Computed values

Compound & System & Method & Remark & Result \\
\hline
C_O-H complex near the a-Al2O3/a-InGaZnO4 interface & a-InGaZnO4 side of interface 1, d = 2.8 Å & HSE06 & one site in one model; its depth differs with its charge & net spin magnetic moment in charge state +4 1 μ_B; largest local magnetic moment by Hirshfeld analysis, on Ga, charge state +4 0.36 μ_B \\
O vacancy with added S near the amorphous SiO2/amorphous InGaZnO4 interface & a-InGaZnO4 side of interface 1, d = 6.4 Å & HSE06 & one site in one model & net spin magnetic moment in charge state +1 1 μ_B; nearest-neighbor distance of the S atom, to Ga, charge state +1 2.338 Å; Q(S) from IAO analysis, charge state +1 -0.33 e; largest local magnetic moment by Hirshfeld analysis, on O, charge state +1 0.49 μ_B \\
(V_O + H) near the interface of monolayer WS2 with an overlying amorphous HfO2 film & a-HfO2 side of interface 1, d = 1.1 Å & HSE06+D3(BJ) & one site in one model; the passivant doesn't stay bonded at the defect & net spin magnetic moment in charge state +3 0.00 μ_B; nearest-neighbor distance of the H atom, to O, charge state +3 1.006 Å; Q(H) from IAO analysis, charge state +3 0.37 e \\
interstitial H at the interface between SiO2 and Si0.75Ge0.25(110) strained to the Si lattice & 0.2 Å from interface 1 inside Si0.75Ge0.25, charge-dependent bonding: 1 Si at +1, 1 Si at -1 & HSE06 & one site in one model; its rebonding leaves an atom further out short of a bond & net spin magnetic moment in charge state 0 1 μ_B; nearest-neighbor distance of the H atom, to Si, charge state 0 1.484 Å; Q(H) from IAO analysis, charge state 0 -0.13 e; largest local magnetic moment by Hirshfeld analysis, on Si, charge state 0 0.43 μ_B \\
interstitial H near the interface between nitrided SiO2 and the polar faces of 4H-SiC & 4.7 Å into the 4H-SiC from interface 2, the C face, (000-1), of 4H-SiC against nitrided SiO2, bonded to 1 C at charge +1, bonded to 4 Si at charge -1 & HSE06 & one site in one model & net spin magnetic moment in charge state 0 1 μ_B; Q(H) from IAO analysis, charge state 0 0.01 e; largest local magnetic moment by Hirshfeld analysis, on H, charge state 0 0.27 μ_B \\
C on O's site with added H near the interface of amorphous Al2O3 on amorphous InGaZn4O7 & 1.9 Å into the amorphous InGaZn4O7 from interface 1 & HSE06 & one site in one model; the passivant doesn't stay bonded at the defect & net spin magnetic moment in charge state +5 0.00 μ_B \\
near-interface V_As–F defect at Al2O3 on the cation-terminated In0.5Ga0.5As(001) surface & 4.9 Å into the In0.5Ga0.5As from interface 1, its upper cation-terminated (001) face against Al2O3 & HSE06 & one site in one model & net spin magnetic moment in charge state +2 0.00 μ_B; nearest-neighbor distance of the F atom, to In, charge state +2 2.181 Å; Q(F) from IAO analysis, charge state +2 -0.56 e \\
near-interface O interstitial in the m-HfO2(001)/a-SiO2 stack & in monoclinic-phase HfO2 at 0.1 Å from interface 1, the +2 state bonding to 1 O and the -2 state to 2 Si & HSE06 & one site in one model; its depth differs with its charge & net spin magnetic moment in charge state -1 1 μ_B; nearest-neighbor distance of the O atom, to Si, charge state -1 1.649 Å; Q(O) from IAO analysis, charge state -1 -0.50 e; largest local magnetic moment by Hirshfeld analysis, on O, charge state -1 0.87 μ_B \\